First-principles data

Crystal  Space group  Case  Functional  Remark  Result  experiment
K2MgSnO4 (100)  I-4  -  r2SCAN meta-GGA  on (100), next to K and O  r2SCAN dissociative adsorption energy of H2 (adjacent fragments) 0.08 eV  -
LiMgTeBr  Pca21  Se dopant on a Br site  the study of a defect (r2SCAN+rVV10, along one configuration coordinate)  -  width of the acceptor-related luminescence band at room temperature 0.49 eV; total Huang-Rhys (HR) factor of the defect centre 31.1  -
CaLaGaGeTe2 (0001)  R-3m  -  r2SCAN meta-GGA  -  surface formation energy 0.03 J m⁻²  -
SiC (0001)  R-3m  -  r2SCAN meta-GGA  -  surface formation energy 3.43 J m⁻²  SiC (hexagonal, P63mc): mean surface energy = 3 J/m²
HfAsN  Cmcm  -  r2SCAN meta-GGA  -  D_calc 8.11 g/cm3; cohesive energy 5.90 eV/atom; DOS(EF) 0.13 per eV per atom  -
Ca4Ni3O8(O2)2  P-1  -  r2SCAN+U+rVV10  -  net magnetic moment μ 0.00 Bohr magnetons per atom  -
MoSn15Ge31Si16N  P1  -  r2SCAN meta-GGA  the magnetic order is undecided  maximum local moment m_max 1.09 μ_B; saturation magnetisation μ_0M_s 0.01 T; Fermi-level spin polarization magnitude 10 %; energy gain of the FM state over the most stable alternative spin configuration 0.0 meV per magnetic atom  -
TiS  P4/nmm  -  RPA on RPBE's orbitals, for r2SCAN+rVV10's lowest face  -  RPA surface energy 0.34 J m⁻²  -
Ta7Te4Se9  P1  -  r2SCAN+rVV10  -  shear modulus μ 42 GPa; Young's modulus (Y) 102 GPa  -
In3O4  Fd-3m  -  DFT (PBEsol)  -  cell volume per atom 14.2 Å³ per atom  -
BaGa2Se4 (010)  Cccm  -  r2SCAN meta-GGA  -  surface formation energy 0.40 J m⁻²  -
Hf2TiO6  P212121  -  HSE06 hybrid DFT  -  cell volume per atom 11.1 Å³ per atom  -
CsZr2N3  I4/mmm  -  r2SCAN meta-GGA  -  D_calc 5.98 g/cm3; energy above the convex hull of competing phases 22 meV per atom; cohesive energy 5.81 eV/atom  -
Mg3CrN4  P-43m  -  r2SCAN+rVV10  -  D_calc 3.16 g/cm3; cohesive energy 4.39 eV/atom  -
CuHg2PCl2  Fdd2  -  HSE06 hybrid DFT  -  cell volume per atom 28.2 Å³ per atom  -
TiSb(PO4)3  R-3  -  r2SCAN+U+rVV10  -  net magnetic moment μ 0.00 Bohr magnetons per atom  -
RbKNaTlF6  P-1  -  r2SCAN meta-GGA  -  formation energy per atom -2.62 eV/atom  -
KLiCdTe2  Cmc21  -  r2SCAN+rVV10  -  shear modulus μ 9 GPa; Young's modulus (Y) 25 GPa  -
Cu11Au7Si2 (001)  C2  -  the study of adsorption in BEEF-vdW (on RPBE's structures)  -  BEEF-vdW error estimate for E_ads(H) 0.11 eV; BEEF-vdW error estimate for E_ads(O) 0.33 eV; σ_BEEF-vdW(ΔE_ads(H) − ΔE_ads(O)) 0.36 eV  -
Aurivillius-phase BaBi4Ti4O15  Cmc21  -  r2SCAN+U  -  formation energy per atom -2.54 eV/atom  -
Pd4Sb7P  R3  -  r2SCAN meta-GGA  -  D_calc 8.14 g/cm3; energy above the convex hull of competing phases 56 meV per atom; cohesive energy 3.44 eV/atom; DOS(EF) 0.29 per eV per atom  -
InPa2O6  P-3m1  -  r2SCAN+rVV10  -  cell volume per atom 14.0 Å³ per atom  -
RbNbTe2  P63/mmc  -  r2SCAN+rVV10  -  cell volume per atom 29.1 Å³ per atom  -
La3Y2Ga3O12  Ia-3d  -  r2SCAN meta-GGA  -  formation energy per atom -3.21 eV/atom  -
LiAgZnSiO4  I-4  -  HSE06 hybrid DFT  -  calculated energy band gap 2.87 eV  -
γ-Si3N4  Fd-3m  -  r2SCAN+rVV10  -  D_calc 4.05 g/cm3; energy above the convex hull of competing phases 136 meV per atom; cohesive energy 6.01 eV/atom  density = 3.93 g/cm³ (cubic spinel, approximate, high-pressure phase metastable at ambient pressure); Si3N4 (hexagonal): cohesive energy = 5.93 eV per atom (atomization energy from thermochemical data at 298 K)
Fe2NiRhAs8  P-1  -  r2SCAN meta-GGA  -  cell volume per atom 16.1 Å³ per atom  -
Ni2Cu49Ge6  R-3  -  r2SCAN meta-GGA  -  D_calc 9.10 g/cm3; energy above the convex hull of competing phases 14 meV per atom; cohesive energy 3.92 eV/atom; DOS(EF) 0.30 per eV per atom  -
CsNi2Te3  R-3m  -  r2SCAN+rVV10  -  shear modulus μ 16 GPa; Young's modulus (Y) 40 GPa  -
InGaTiO5  P21/c  -  r2SCAN+rVV10  -  calculated energy band gap 3.15 eV  -
Pt3Ga2Si4  C2/m  (201) surface  r2SCAN meta-GGA  -  workfunction 4.86 eV  -
BiHf2Ti9O24  P2  -  HSE06 hybrid DFT  -  formation energy per atom -3.03 eV/atom  -